Computed values

Crystal, Symmetry, Case, Method, Remark, Result
amorphous Al3O3N, -, "reaction Al-O + HCl → Al-Cl + H-O of one molecule with one Al-O bond, at one 1.83 Å bond picked as typical, with the attacked Al bonded to 4 O and 1 N, and the leaving O to 3 Al at angles of 114° and 129° to the bond", PBE0-D3(BJ) on r2SCAN+rVV10 geometries, a learned potential made the glass, computed gamma-point energy gap of the simulation cell before exposure to the molecule 5.47 eV
cation-codoped polar orthorhombic ZrO2 containing Al (6.25% of cation sites) and Ta (6.25% of cation sites), -, "Zr28Al2Ta2O64 SQS (one configuration), (001) film strained biaxially by -2%, collective polarization reversal, anions crossing the cation planes, Pbcm-mediated", r2SCAN+rVV10, -, mean displacement of the anion sublattice relative to the cation sublattice 0.724 Å; path-averaged Z* per anion -1.96 e
reaction Ni(tmeda)Cl2* → Ni(CH3N(CH2)CH2CH2N(CH3)CH3)Cl2* + H* on Ni/Si-terminated NiSi(111) precovered with 7.8 Ni per nm², -, "1.54 nm² cell, tmeda: tetramethylethylenediamine", rev-vdW-DF2, -, "d_TS(C-H), breaking bond 1.65 Å; modulus of the imaginary harmonic frequency of the transition structure on a rigid slab 510 cm-1; Bader charge on the adsorbate in the transition state (net) -0.49 e; ZPE difference between transition state and initial state -0.18 eV"
bond-switch-generated a-SiO2 of normal density, -, "reaction Si-O + H2 → Si-H + H-O of one molecule with one Si-O bond, at the transition state of one 1.64-Å bond, selected as giving a low product energy, whose attacked Si carries 4 O and whose leaving O carries 2 Si set at 143° to the bond", r2SCAN+rVV10, the glass is a bond-switching model, Bader charge on the attacked Si atom 3.19 e; Bader charge q(O) of the leaving atom -1.52 e; net Bader charge on the reacting molecule's attacking H -0.55 e; net Bader charge on the transferring H 0.51 e
IrSi, "Pnma, #62", "freestanding [001]-oriented nanowire, 1.07 nm in diameter,, 40 atoms/cell, cell formula Ir20Si20", PBEsol on rescaled r2SCAN geometries, -, Fermi-level DOS per atom 0.458 states/(eV atom)
amorphous phase of In-Ga-Zn-O with 3:1:1 cation stoichiometry, -, "O atom (bonded to 1 In and 2 Ga; 3.72 Å from the defect) at interstitial H (charge -1; as a hydroxyl; nearest metals Zn at 2.3 Å, In at 2.5 Å, Zn at 2.5 Å, In at 2.7 Å and In at 3.0 Å)", r²SCAN, "such values missed their lab check; a learned potential made the glass; metals trap two of the electrons, and in HSE06 such forms are almost never as stable as charge +1", ¹⁷O quadrupole coupling constant (C_Q) 5.12 MHz; quadrupole asymmetry parameter η 0.64
formation of Mo(PF3)2* and PF3* from Mo(PF3)3* on (10-11)-oriented hexagonal MoSi2 with a terminating Si layer, -, -, rev-vdW-DF2, this method puts whole depositions too far uphill, reaction energy with each species adsorbed separately 0.36 eV
an O vacancy near the interface of Al2O3 on As-terminated GaAs(001), -, "2.2 Å into the amorphous Al2O3 from interface 1, the upper As-terminated (001) face of GaAs against Al2O3, at a site bonded to 4 Al", HSE, one site in one model; a metastable level; a nearby site is lower; a lower state of another sort isn't counted; includes a wider rearrangement of the stack; not converged with the cell's size; a lower structure may be missing; this method missed its lab check; includes rebonding, "vertical trap level above E_V of GaAs, charge state +2 → +1 1.22 eV; Franck-Condon relaxation energy in charge state +1 after the vertical transition from +2 0.97 eV; ΔQ (+2/+1) 9.2 amu^½ Å"
monoclinic (P21/c) ZrO2 with Nd on 6.25% of the cation sites and compensating vacancies on 1.56% of the O sites, -, "clamped to the polar phase's (001) plane at -2% biaxial strain, in its own lowest orientation, one quasi-random Zr30Nd2O63 cell", r²SCAN, not checked against measurements, "min(a_pc, b_pc, c_pc) 4.994 Å; intermediate-length cell edge in the pseudocubic setting 5.205 Å; pseudocubic long-axis length 5.410 Å"
shorted capacitor of wurtzite Al0.67Sc0.33N (0001) on Pt(111) and under Nb-ended NbN(111), -, "8 cation planes thick, ordered alloy with zigzag chains of the rarer cation, fcc Pt and rock-salt NbN strained to fit the film, abrupt single-domain model", TASK on r2SCAN+rVV10 geometries, "not checked against measurements; the top electrode is strained by up to 5.0%; a band edge is near the Fermi level in r2SCAN+rVV10, so carriers may spill into the film", "average electron barrier of the two contacts, poled up minus poled down -0.85 eV"
non-crystalline In-Zn oxide of metal composition In:Zn = 1:5, -, "Zn atom (bonded to 4 O; 3.29 Å from the defect) at an O vacancy holding one H (charge +1; as H on metal; the missing O was bonded to 1 In and 3 Zn; nearest metals Zn at 2.1 Å, Zn at 2.2 Å, Zn at 2.4 Å, In at 2.4 Å and Zn at 3.1 Å)", HSE06 on r2SCAN geometries, such values missed their lab check; a learned potential made the glass, C_Q (e²qQ/h) of ⁶⁷Zn 12.8 MHz
c-[CCH2CHCHCCH2CHCH]* + O* → c-[CCH2CHCHCCHCHCH]* + OH* on Rh(100), -, -, optB88-vdW//rev-vdW-DF2, "the same calculation in rev-vdW-DF2 missed its lab check; a lower path, on which other bonds change too, may exist", transition-state energy relative to the separately adsorbed reactants 1.07 eV